PBEsol run on Li2CaSrH6 in P4/mmm finished: mass density = 2.482 g/cc, average distance from each atom to its closest neighbor = 1.969 Å, lattice parameter a = 3.667 Å, lattice parameter c = 7.344 Å, mean distance d_avg of the 12 nearest atoms from the Ca site = 2.561 Å
PBEsol run on Cd2Bi2O7 in Fd-3m finished: mass density = 8.178 g/cc, average distance from each atom to its closest neighbor = 2.155 Å, lattice parameter a = 10.70 Å, mean distance d_avg of the 6 nearest atoms from the Bi site = 2.094 Å